DFT results

## tetragonal Tl2AlCrF6 (I4/mmm)
r2SCAN+U results
magnetic moment: 0.00 Bohr magnetons per atom

## cubic SrPdGe (P213)
PBE results
magnetic moment: 0.00 Bohr magnetons per atom

## rhombohedral LuBi3O6 (R3)
r2SCAN+rVV10 results
magnetic moment: 0.00 Bohr magnetons per atom

## cubic ScIrTe (F-43m)
r2SCAN+rVV10 results
magnetic moment: 0.00 Bohr magnetons per atom

## perovskite RbMnF3 (Pm-3m)
HSE06 results
magnetic moment: 0.00 Bohr magnetons per atom

## NaCaAu2 (Cmcm)
PBE results
magnetic moment: 0.00 Bohr magnetons per atom

## orthorhombic Ba3Ti2O7 (Fmm2)
r2SCAN results
magnetic moment: 0.00 Bohr magnetons per atom

## triclinic CsTlSn2Se6 (P1)
HSEsol results
magnetic moment: 0.00 Bohr magnetons per atom

## CeCoPa2O8 (I4/mmm)
r2SCAN+U results
magnetic moment: 0.00 Bohr magnetons per atom

## rhombohedral Re2Rh2Ir (R3m)
r2SCAN results
magnetic moment: 0.00 Bohr magnetons per atom

## α-titanium nitride bromide (Pmmn)
r2SCAN results
magnetic moment: 0.00 Bohr magnetons per atom

## orthorhombic UO2I2 (Cmmm)
HSE06+D3 results
magnetic moment: 0.00 Bohr magnetons per atom

## tetragonal MgGa2Te4 (I-4)
PBE results
magnetic moment: 0.00 Bohr magnetons per atom

## LiVCl2F4 (I4/mmm)
r2SCAN+rVV10 results
magnetic moment: 0.00 Bohr magnetons per atom

## monoclinic trivanadium heptoxide (V3O7) (P21/m)
r2SCAN+rVV10 results
remark: the magnetic order is undecided
magnetic moment: 0.10 Bohr magnetons per atom

## KMnGa2O5 (C2/m)
r2SCAN+U results
magnetic moment: 0.00 Bohr magnetons per atom

## tetragonal CoTeO4 (I41md)
r2SCAN+rVV10 results
magnetic moment: 0.00 Bohr magnetons per atom

## orthorhombic Cr2H3(NH2)3 (Cmm2)
r2SCAN+rVV10 results
magnetic moment: 0.00 Bohr magnetons per atom

## rhombohedral Pb3S2Br2 (R-3m)
r2SCAN+rVV10 results
magnetic moment: 0.00 Bohr magnetons per atom

## tetragonal EuPtZn2Ge (I4mm)
r2SCAN results
magnetic moment: 0.00 Bohr magnetons per atom

## hexagonal gadolinium monotelluride (GdTe) (P-6m2)
r2SCAN results
magnetic moment: 3.98 Bohr magnetons per atom

## LaPdPb (P-62m)
r2SCAN results
magnetic moment: 0.00 Bohr magnetons per atom

## orthorhombic SrSnS3 (Pnma)
r2SCAN results
magnetic moment: 0.00 Bohr magnetons per atom

## palmierite-type Ba3Nb2O8
r2SCAN results
magnetic moment: 0.00 Bohr magnetons per atom